Within r2SCAN, FeMn (P4/mmm) is found to have a unscreened plasma energy of free electrons of 3.84 eV, a least unscreened plasma energy over polarisations of 3.21 eV, a lowest plasmon of 12.32 eV, a sunlight absorbed by an opaque piece of 43 %, a daylight through a 10 nm film of 15 % and a width of hyperbolic range of 0.00 eV.

Within r2SCAN, AuCuZr4 (P4/mmm) is found to have a unscreened plasma energy of free electrons of 3.34 eV, a least unscreened plasma energy over polarisations of 2.97 eV, a lowest plasmon of 13.75 eV, a sunlight absorbed by an opaque piece of 40 %, a daylight through a 10 nm film of 17 % and a width of hyperbolic range of 0.00 eV.

ZnRuMg2 (Imm2) was studied in r2SCAN, where its unscreened plasma energy of free electrons equals 4.57 eV, its least unscreened plasma energy over polarisations equals 3.74 eV, its lowest plasmon equals 13.64 eV, its sunlight absorbed by an opaque piece equals 48 %, its daylight through a 10 nm film equals 33 % and its width of hyperbolic range equals 0.00 eV.

Within r2SCAN, Cu2CoTe3 (C2/m) is found to have a unscreened plasma energy of free electrons of 2.61 eV, a least unscreened plasma energy over polarisations of 1.55 eV, a lowest plasmon of 16.92 eV, a sunlight absorbed by an opaque piece of 52 %, a daylight through a 10 nm film of 38 % and a width of hyperbolic range of 0.00 eV.